Computed values

PET-MAD-S 1.6 (machine-learned potential) predicts that Sn6Si3C (R3m) has a G_Hill of 25.52 GPa, a Young's modulus (Voigt–Reuss–Hill average) of 66.66 GPa, an elastic modulus C11 of 89.77 GPa, an elastic modulus C12 of 39.46 GPa, an elastic modulus C13 of 35.71 GPa and an elastic modulus C33 of 116.9 GPa.
MACE-MPA-0+D3(BJ) (machine-learned potential) predicts that Mg2In2S3Te2 (P-3m1) has a G_Hill of 16.12 GPa, a Young's modulus (Voigt–Reuss–Hill average) of 41.72 GPa, an elastic modulus C11 of 63.69 GPa, an elastic modulus C12 of 27.67 GPa, an elastic modulus C13 of 13.23 GPa and an elastic modulus C33 of 68.27 GPa.
PET-MAD-S 1.6 (machine-learned potential) gives ZnNbF6 (Fm-3m) a G_Hill of 28.65 GPa, a Young's modulus (Voigt–Reuss–Hill average) of 77.56 GPa, an elastic modulus C11 of 191.2 GPa, an elastic modulus C12 of 36.79 GPa, an elastic modulus C44 of 12.56 GPa and a VRH Poisson's ratio of 0.354.
DFT-r2SCAN gives LaVO4 (I41/a) a G_Hill of 48.00 GPa, a Young's modulus (Voigt–Reuss–Hill average) of 128.8 GPa, an elastic modulus C11 of 201.7 GPa, an elastic modulus C12 of 116.0 GPa and an elastic modulus C13 of 99.25 GPa.
MACE-MPA-0 (machine-learned potential) gives Cu3Tl2SeS (R3m) a G_Hill of 9.36 GPa, a Young's modulus (Voigt–Reuss–Hill average) of 24.75 GPa, an elastic modulus C11 of 30.71 GPa, an elastic modulus C12 of 18.53 GPa, an elastic modulus C13 of 17.86 GPa and an elastic modulus C33 of 38.93 GPa.
PET-MAD-S 1.6 (machine-learned potential) predicts that Au6GaBi (Pmm2) (remark: doubtful: it relaxed to a cell whose proportions differ from the given one's by over 8%) has a G_Hill of 13.07 GPa, a Young's modulus (Voigt–Reuss–Hill average) of 37.47 GPa, a VRH Poisson's ratio of 0.433, a polycrystalline P-wave velocity of 2.697 km/s, a polycrystalline transverse sound velocity of 0.925 km/s and a Debye characteristic temperature from elastic data of 115.7 K.
DFT-PBEsol predicts that SrOs2O6 (P63/mcm) has a G_Hill of 31.99 GPa, a Young's modulus (Voigt–Reuss–Hill average) of 86.85 GPa, an elastic modulus C11 of 195.0 GPa, an elastic modulus C12 of 132.6 GPa, an elastic modulus C13 of 62.95 GPa and an elastic modulus C33 of 101.5 GPa.
PET-MAD-S 1.6 (machine-learned potential) predicts that Cd2AlNS2 (Cmc21) has a G_Hill of 31.86 GPa, a Young's modulus (Voigt–Reuss–Hill average) of 85.69 GPa, a VRH Poisson's ratio of 0.345, a polycrystalline P-wave velocity of 5.296 km/s, a polycrystalline transverse sound velocity of 2.578 km/s and a Debye characteristic temperature from elastic data of 322.9 K.
MACE-MPA-0 (machine-learned potential) gives Au2Pb5 (R-3m) a G_Hill of 7.72 GPa, a Young's modulus (Voigt–Reuss–Hill average) of 21.84 GPa, an elastic modulus C11 of 53.67 GPa, an elastic modulus C12 of 37.09 GPa, an elastic modulus C13 of 38.49 GPa and an elastic modulus C33 of 45.76 GPa.
PET-OMat-S (machine-learned potential) gives WCu3 (Immm) a G_Hill of 50.61 GPa, a Young's modulus (Voigt–Reuss–Hill average) of 139.4 GPa, a VRH Poisson's ratio of 0.378, a polycrystalline P-wave velocity of 4.617 km/s, a polycrystalline transverse sound velocity of 2.046 km/s and a Debye characteristic temperature from elastic data of 293.4 K.
SevenNet-0 (machine-learned potential) gives Y6Sc2CN (P4/mmm) a G_Hill of 24.11 GPa, a Young's modulus (Voigt–Reuss–Hill average) of 64.38 GPa, an elastic modulus C11 of 112.9 GPa, an elastic modulus C12 of 40.09 GPa, an elastic modulus C13 of 37.58 GPa and an elastic modulus C33 of 130.1 GPa.
PET-OMAD-S (machine-learned potential) gives TiV2C2 (R-3m) a G_Hill of 112.9 GPa, a Young's modulus (Voigt–Reuss–Hill average) of 289.1 GPa, an elastic modulus C11 of 420.8 GPa, an elastic modulus C12 of 103.0 GPa, an elastic modulus C13 of 128.4 GPa and an elastic modulus C33 of 407.9 GPa.
EAM (force field) gives Co3AlCu3 (Imm2) a G_Hill of 42.22 GPa, a Young's modulus (Voigt–Reuss–Hill average) of 111.9 GPa, a VRH Poisson's ratio of 0.325, a polycrystalline P-wave velocity of 4.609 km/s, a polycrystalline transverse sound velocity of 2.348 km/s and a Debye characteristic temperature from elastic data of 340.1 K.
PET-OMAD-S (machine-learned potential) gives CaInBr3 (R3m) (on the lattice of CaInCl3) a G_Hill of 7.57 GPa, a Young's modulus (Voigt–Reuss–Hill average) of 21.20 GPa, an elastic modulus C11 of 44.57 GPa, an elastic modulus C12 of 31.39 GPa, an elastic modulus C13 of 33.12 GPa and an elastic modulus C33 of 37.60 GPa.
DFT-PBEsol predicts that CrMn2Cu (Fm-3m) (remark: doubtful: the cell is unstable against strain in DFT) has a G_Hill of 51.14 GPa, a Young's modulus (Voigt–Reuss–Hill average) of 139.3 GPa, an elastic modulus C11 of 189.9 GPa, an elastic modulus C12 of 158.0 GPa, an elastic modulus C44 of 105.6 GPa and a VRH Poisson's ratio of 0.362.
SevenNet-l3i5 (machine-learned potential) gives TaAg5 (P4/mmm) a G_Hill of 23.46 GPa, a Young's modulus (Voigt–Reuss–Hill average) of 65.85 GPa, an elastic modulus C11 of 155.5 GPa, an elastic modulus C12 of 85.84 GPa, an elastic modulus C13 of 101.7 GPa and an elastic modulus C33 of 134.1 GPa.